| crystal | system | functional | remark | result |
|---|---|---|---|---|
| hydroxylated (101) surface of α-cristobalite SiO$_2$ with 4.9 single silanol groups nm⁻² | etch step (*O)3Si(OH) + HF(g) + HF(g) → (*O)2SiF(OH) + *OH + HF(g) (HF breaking the Si-O back bond, with a second HF as the proton's relay), in-plane supercell area: 1.63 nm2 | ωB97M-V//r2SCAN+rVV10 with a CCSD(T) cluster correction | r2SCAN+rVV10 missed its lab check on barriers | activation energy E$_a$, referenced to the adsorbed state 1.61 eV; saddle-point energy relative to the separated reactants 0.44 eV; reverse activation energy from the adsorbed products 0.91 eV |
| W Σ7 (321)[-111] symmetric tilt GB (bcc) containing Co | lowest-energy site, one solute atom per 0.94 nm² | r2SCAN | - | closest Co-W separation at the solute atom 2.49 Å; Bader charge of the Co solute -0.39 e; on-site moment of the Co solute by Hirshfeld population analysis 1.43 Bohr magnetons; Voronoi volume of the Co solute 15.0 Å³ |
| otherwise H-terminated Si(110) | band of the antisymmetric Ge-H stretch of GeH3 bonded to Ge (one mode per cell) at the reacting site before the step GeH3* → GeH* + H2(g) (at two bonded surface atoms (Ge-GeH3 and Ge-H)), slab model with a cell area of 1.3 nm² | r2SCAN+rVV10 | not checked against measurements; this method's intensities are noisy on Si and Ge, and weak ones by twofold or more | out-of-plane IR intensity per cell 0.3 km/mol |
| a-HfO$_2$/a-InGaZnO$_4$ stack | O atom (bonded to 1 Zn at 1.92 Å and 2 In at 2.06 to 2.10 Å; 3.2 Å from the defect's centre; 4.6 Å into the amorphous InGaZnO4 from the interface) at an O vacancy (charge 0; 5.2 Å into the amorphous InGaZnO4 from the interface) in a stack | PBEsol ΔSCF on HSE06 geometries | atoms' shifts narrowly missed their lab check; one small model of the interface | ΔE$_B$(O 1s) relative to the same atom in the defect-free system -0.26 eV; initial-state component of the O 1s CLS vs. the same atom in the defect-free cell -0.15 eV; screening part of the defect-induced O 1s core-level shift (same atom, with vs. without the defect) -0.11 eV |
| GaN | Si atom occupying a N lattice site (Si$_{N}$), total spin moment of 2 μB in the +1 charge state and 1 μB in the 0 charge state | r2SCAN | one charge is never the lowest (negative U); the same atoms are lower as another defect; such values missed their lab check | PL FWHM (0 K, electron capture, initial charge +1) 0.37 eV |
| the gas-phase dissociative ionization e⁻ + SiHMe(OEt) → SiMe(OEt)⁺ + H + 2 e⁻ | - | r2SCAN-D4//ωB97X-D3(BJ) | not checked against measurements | thermochemical threshold at 0 K 10.02 eV |
| NH2NH adsorbed on Ru(0001) precovered with 1.3 dmbd per nm² | 1.59 nm² cell, dmbd: 2,3-dimethylbutadiene | rev-vdW-DF2 | - | minimum adsorbate–surface N–Ru distance 2.12 Å; nitrogen–hydrogen bond length in the adsorbate 1.03 Å; r(N–N) within the adsorbate 1.45 Å |
| hydroxylated m-HfO$_2$(-111) with singly coordinated and bridging OH at 2.3 and 2.3 per nm² respectively, after HCl adsorption of 4.6 per nm² | in-plane supercell area: 1.31 nm2 | r2SCAN+rVV10 | from a provisional projection | ⟨ICOHP⟩ of intact O–Hf back bonds, before modification, surface O sites taking up 1 added H -4.65 eV; mean ICOHP per intact O–Hf back bond in the modified surface, surface O carrying 1 added H -3.38 eV |
| aqueous conversion of [SnCl(OH)(H2O)2] (seesaw, singlet) to [SnCl(OH)(H2O)] (trigonal pyramidal, singlet) | stoichiometry completed with H₂O(l) | r2SCAN-D4/SMD//B3LYP-D4 with no outer waters | not checked against measurements | ΔG°(25 °C) -4.9 kJ/mol |
| clean TiN(100) surface | surface N atom (bonded to 5 Ti, and to Si of the adsorbate; 0.3 Å above the adsorbate-free surface's top heavy atom) beside the adsorbed product of the step SiMe3(NMe2) → SiMe3* + NMe2*, surface coverage 0.86 nm⁻² | r2SCAN+rVV10 | the product may have lower forms | shortest N–Ti bond length 2.23 Å; max. N-Ti bond distance 2.43 Å; N–Si(ads) bond length 1.75 Å |
| porous organosilicate glass (SiCOH) with a CH3:Si ratio of 2:3 (Si$_{27}$C$_{18}$O$_{45}$H$_{54}$ model) | one N2 molecule, most stable site in a single supercell, center 3.05 Å from the nearest unperturbed host atom, shortest guest–host distance d(N–H) = 2.83 Å, static | r2SCAN+rVV10 | the glass is a bond-switching model | total Bader charge of the molecule 0.00 e; molecular bond length 1.112 Å; Δr$_{max}$ of the host atoms 0.12 Å; strain energy E$_{strain}$ of the host glass 0.00 eV |
| gaseous Ir(NMe2)2⁻ | singlet, anion of: bis(dimethylamido)iridium | r2SCAN-D4//ωB97X-D3(BJ) | - | singlet–triplet electronic energy gap (E$_T$ − E$_S$) 0.53 eV |